Formula  Case  Theory  Harmonic wavenumber (intensity-weighted mean) [cm-1]  Anharmonic wavenumber (Morse estimate) [cm-1]  Harmonic wavenumber with D in place of H [cm-1]
otherwise H-covered Si(110)  band of the Si-H stretch of SiH bonded to three Si (3 modes per cell) at the reacting site before the step SiH2Cl* → SiH* + HCl(g) (at two bonded surface atoms (Si-SiH2Cl and Si-H)), 1.3 nm² cell  r2SCAN+rVV10  2152  2073  1547